Calculated properties

When the ligand transfer F* + Al(C2H5)3 → C2H5* + AlF(C2H5)2, which hands C2H5 to a top Al atom (originally bonded to 6 F) on alpha-AlF<sub>3</sub> (01-12), 6-fold coordinated site (cell area 1.92 nm²) is calculated with r2SCAN+rVV10 (remark: the product has a lower form), the length of the new C-Al bond in the product is 1.96 Å.